Simulation summary

| Formula | System | Method | Remark | Energy of mixing from Sc2Te3 and Sb2Te3 as such sheets [meV/atom] |
|---|---|---|---|---|
| ScSb3Te6 | two-dimensional crystal | PBEsol | doubtful: it includes the strain energy of another functional's geometry | -5.091 |